cesium potassium neptunium sulfide (Cs2KNp3S8) (R3m) by r2SCAN+rVV10 → electron effective mass for density of states calculations 5.2 m_0, NC (300 K) 3e+20 cm⁻³, energy difference from the first conduction band to the next with the same spin 0.04 eV, opposite-spin CB edge relative to the overall CB minimum 1.01 eV, hole effective mass mh* 4.2 m_0, mdh* 2.1 m_0
Na3Ho3TeS8 (R-3m) by r²SCAN → electron effective mass for density of states calculations 1.3 m_0, NC (300 K) 3.7e+19 cm⁻³, CB1–CB2 separation 0.63 eV, hole effective mass mh* 1.0 m_0, mdh* 5.2 m_0, effective valence band density of states (300 K) 3e+20 cm⁻³
sodium dysprosium yttrium sulfide (Na3DyY2S6) (C2/m) by r²SCAN → electron effective mass for density of states calculations 1.4 m_0, NC (300 K) 4.2e+19 cm⁻³, CB1–CB2 separation 0.41 eV, hole effective mass mh* 1.1 m_0, mdh* 2.2 m_0, effective valence band density of states (300 K) 8e+19 cm⁻³
LiVO2(IO3)2 (P21/c) by r²SCAN → electron effective mass for density of states calculations 5.9 m_0, NC (300 K) 3.6e+20 cm⁻³, CB1–CB2 separation 0.00 eV, hole effective mass mh* 6.7 m_0, mdh* 6.8 m_0, effective valence band density of states (300 K) 4.5e+20 cm⁻³
Se2Cl2 (P21/c) by r2SCAN+rVV10 → electron effective mass for density of states calculations 4.2 m_0, NC (300 K) 2.1e+20 cm⁻³, CB1–CB2 separation 0.00 eV, hole effective mass mh* 3.8 m_0, mdh* 5.9 m_0, effective valence band density of states (300 K) 3.6e+20 cm⁻³
calcium gadolinium oxide (CaGd2O4) (Fd-3m) by r²SCAN → electron effective mass for density of states calculations 1.3 m_0, NC (300 K) 3.7e+19 cm⁻³, energy difference from the first conduction band to the next with the same spin 0.00 eV, hole effective mass mh* 1.7 m_0, mdh* 2.9 m_0, effective valence band density of states (300 K) 1.2e+20 cm⁻³
Rb3KBe2F8 (P-3m1) by r²SCAN → electron effective mass for density of states calculations 0.53 m_0, NC (300 K) 9.8e+18 cm⁻³, CB1–CB2 separation 2.23 eV, hole effective mass mh* 39 m_0, mdh* 25 m_0, effective valence band density of states (300 K) 3.1e+21 cm⁻³
rubidium mercury zinc fluoride (Rb3HgZn2F9) (P-3m1) by r²SCAN → electron effective mass for density of states calculations 0.51 m_0, NC (300 K) 9.2e+18 cm⁻³, CB1–CB2 separation 3.52 eV, hole effective mass mh* 1.2 m_0, mdh* 7.5 m_0, effective valence band density of states (300 K) 5.2e+20 cm⁻³
Tl2Cr2GeSe6 (C2/m) by r2SCAN+rVV10 → electron effective mass for density of states calculations 2.3 m_0, NC (300 K) 8.8e+19 cm⁻³, energy difference from the first conduction band to the next with the same spin 0.09 eV, hole effective mass mh* 0.51 m_0, mdh* 1.2 m_0, effective valence band density of states (300 K) 3.1e+19 cm⁻³
C12H14N6Ni (P-1) by r2SCAN+rVV10 → electron effective mass for density of states calculations 2.0 m_0, NC (300 K) 7.3e+19 cm⁻³, CB1–CB2 separation 0.39 eV, hole effective mass mh* 4.7 m_0, mdh* 8.2 m_0, effective valence band density of states (300 K) 5.9e+20 cm⁻³
Tl2AtBr (R-3m) by r2SCAN+rVV10 → electron effective mass for density of states calculations 0.36 m_0, NC (300 K) 5.3e+18 cm⁻³, CB1–CB2 separation 1.68 eV, hole effective mass mh* 0.40 m_0, mdh* 0.65 m_0, effective valence band density of states (300 K) 1.3e+19 cm⁻³
KVO(SO4)2 (P212121) by r²SCAN → electron effective mass for density of states calculations 11 m_0, NC (300 K) 9e+20 cm⁻³, CB1–CB2 separation 0.00 eV, hole effective mass mh* 12 m_0, mdh* 7.8 m_0, effective valence band density of states (300 K) 5.5e+20 cm⁻³
RhH2Cl6 (C2/c) by r2SCAN+rVV10 → electron effective mass for density of states calculations 9.9 m_0, NC (300 K) 7.8e+20 cm⁻³, energy difference from the first conduction band to the next with the same spin 1.52 eV, hole effective mass mh* 6.1 m_0, mdh* 5.9 m_0, effective valence band density of states (300 K) 3.6e+20 cm⁻³
BaCa(SeO4)2 (R-3) by r²SCAN → electron effective mass for density of states calculations 0.58 m_0, NC (300 K) 1.1e+19 cm⁻³, CB1–CB2 separation 1.20 eV, hole effective mass mh* 4.9 m_0, mdh* 7.3 m_0, effective valence band density of states (300 K) 5e+20 cm⁻³
CdTiO3 (Pna21) by r²SCAN → electron effective mass for density of states calculations 6.2 m_0, NC (300 K) 3.8e+20 cm⁻³, CB1–CB2 separation 0.00 eV, hole effective mass mh* 2.7 m_0, mdh* 2.6 m_0, effective valence band density of states (300 K) 1.1e+20 cm⁻³
strontium lanthanum zinc oxide (SrLa2ZnO5) (I4/mcm) by r²SCAN → electron effective mass for density of states calculations 1.0 m_0, NC (300 K) 2.6e+19 cm⁻³, CB1–CB2 separation 0.75 eV, hole effective mass mh* 1.6 m_0, mdh* 2.6 m_0, effective valence band density of states (300 K) 1e+20 cm⁻³
potassium lead neptunium oxide (K4PbNp3O12) (Im-3m) by r²SCAN → electron effective mass for density of states calculations 5.6 m_0, NC (300 K) 3.3e+20 cm⁻³, energy difference from the first conduction band to the next with the same spin 0.00 eV, hole effective mass mh* 22 m_0, mdh* 11 m_0, effective valence band density of states (300 K) 9.3e+20 cm⁻³
rubidium cerium uranium selenide (Rb3CeU2Se6) (C2/m) by r2SCAN+rVV10 → electron effective mass for density of states calculations 0.77 m_0, NC (300 K) 1.7e+19 cm⁻³, energy difference from the first conduction band to the next with the same spin 0.18 eV, opposite-spin CB edge relative to the overall CB minimum 0.36 eV, hole effective mass mh* 3.6 m_0, mdh* 6.0 m_0
barium yttrium chromium oxide (Ba2YCrO6) (Fm-3m) by r2SCAN+U → electron effective mass for density of states calculations 4.1 m_0, NC (300 K) 2.1e+20 cm⁻³, energy difference from the first conduction band to the next with the same spin 0.00 eV, opposite-spin CB edge relative to the overall CB minimum 0.92 eV, hole effective mass mh* 5.1 m_0, mdh* 9.2 m_0
C10H8N4I4 (P-1) by r2SCAN+rVV10 → electron effective mass for density of states calculations 7.3 m_0, NC (300 K) 5e+20 cm⁻³, CB1–CB2 separation 0.96 eV, hole effective mass mh* 4.3 m_0, mdh* 6.7 m_0, effective valence band density of states (300 K) 4.4e+20 cm⁻³
lead zirconium fluoride (PbZrF6) (Fm-3m) by r²SCAN → electron effective mass for density of states calculations 3.4 m_0, NC (300 K) 1.6e+20 cm⁻³, CB1–CB2 separation 0.21 eV, hole effective mass mh* 0.78 m_0, mdh* 1.9 m_0, effective valence band density of states (300 K) 6.5e+19 cm⁻³
FeI3Cl4 (Imm2) by r2SCAN+U+rVV10 → electron effective mass for density of states calculations 3.1 m_0, NC (300 K) 1.4e+20 cm⁻³, energy difference from the first conduction band to the next with the same spin 0.19 eV, hole effective mass mh* 4.2 m_0, mdh* 3.5 m_0, effective valence band density of states (300 K) 1.6e+20 cm⁻³
cadmium nickel fluoride (Cd2NiF6) (P42/mnm) by r2SCAN+U → electron effective mass for density of states calculations 0.48 m_0, NC (300 K) 8.2e+18 cm⁻³, energy difference from the first conduction band to the next with the same spin 1.54 eV, hole effective mass mh* 4.1 m_0, mdh* 3.4 m_0, effective valence band density of states (300 K) 1.5e+20 cm⁻³
Na2TlNbS4 (Fmm2) by r2SCAN+rVV10 → electron effective mass for density of states calculations 1.6 m_0, NC (300 K) 4.9e+19 cm⁻³, CB1–CB2 separation 0.35 eV, hole effective mass mh* 0.79 m_0, mdh* 4.0 m_0, effective valence band density of states (300 K) 2e+20 cm⁻³
cesium potassium vanadium fluoride (CsK2VF6) (P21/c) by r2SCAN+U → electron effective mass for density of states calculations 26 m_0, NC (300 K) 3.3e+21 cm⁻³, energy difference from the first conduction band to the next with the same spin 0.00 eV, opposite-spin CB edge relative to the overall CB minimum 1.24 eV, mdh* 22 m_0, effective valence band density of states (300 K) 2.6e+21 cm⁻³
C15H13F2NO4 (P-1) by r2SCAN+rVV10 → electron effective mass for density of states calculations 5.1 m_0, NC (300 K) 2.9e+20 cm⁻³, CB1–CB2 separation 0.08 eV, hole effective mass mh* 7.0 m_0, mdh* 6.4 m_0, effective valence band density of states (300 K) 4.1e+20 cm⁻³
lithium zinc chloride (Li2ZnCl4) (Fd-3m) by r²SCAN → electron effective mass for density of states calculations 0.43 m_0, NC (300 K) 7.2e+18 cm⁻³, CB1–CB2 separation 0.15 eV, hole effective mass mh* 2.0 m_0, mdh* 9.0 m_0, effective valence band density of states (300 K) 6.8e+20 cm⁻³
rubidium copper indium chloride (RbCuInCl6) (C2) by r2SCAN+rVV10 → electron effective mass for density of states calculations 6.4 m_0, NC (300 K) 4.1e+20 cm⁻³, energy difference from the first conduction band to the next with the same spin 2.61 eV, opposite-spin CB edge relative to the overall CB minimum 2.47 eV, hole effective mass mh* 19 m_0, mdh* 9.3 m_0
K2NaErCl6 (P21/c) by r2SCAN+rVV10 → electron effective mass for density of states calculations 11 m_0, NC (300 K) 8.8e+20 cm⁻³, CB1–CB2 separation 0.00 eV, hole effective mass mh* 18 m_0, mdh* 20 m_0, effective valence band density of states (300 K) 2.2e+21 cm⁻³
potassium barium neptunium telluride (K2BaNpTe4) (P2/m) by r2SCAN+rVV10 → electron effective mass for density of states calculations 8.6 m_0, NC (300 K) 6.3e+20 cm⁻³, energy difference from the first conduction band to the next with the same spin 0.00 eV, hole effective mass mh* 1.1 m_0, mdh* 1.8 m_0, effective valence band density of states (300 K) 6.2e+19 cm⁻³
ordered Na1.5Li0.5CeS3 (C2/m) by r²SCAN → electron effective mass for density of states calculations 28 m_0, NC (300 K) 3.7e+21 cm⁻³, CB1–CB2 separation 0.00 eV, hole effective mass mh* 3.8 m_0, mdh* 10 m_0, effective valence band density of states (300 K) 8.4e+20 cm⁻³
ZrCuSiAs-type LaZnAsO (P4/nmm) by r²SCAN → electron effective mass for density of states calculations 0.33 m_0, NC (300 K) 4.8e+18 cm⁻³, CB1–CB2 separation 0.69 eV, hole effective mass mh* 0.44 m_0, mdh* 1.6 m_0, effective valence band density of states (300 K) 5.1e+19 cm⁻³